DFT results

According to r2SCAN, a Zn atom (with a share of the trapped electrons; neighbours O at 1.96, 2.06 and 2.12 Å; nearest metal Ga at 2.55 Å; 1.65 Å from the defect) at an O vacancy (charge 0; the missing O was bonded to 2 In, 1 Ga and 1 Zn; nearest metals Ga at 1.4 Å, Zn at 1.6 Å, In at 2.5 Å, In at 2.9 Å and Ga at 3.1 Å) in low-density a-InGaZnO4 model with ρ = 5.53 g·cm⁻³ (remark: not checked against measurements; a learned potential made the glass; with the core hole its sign may differ) has an initial-state Zn 1s binding-energy shift (relative to its element's mean in the defect-free film) of 0.62 eV and an initial-state Zn 1s binding-energy shift (relative to the same atom without the defect) of 0.59 eV.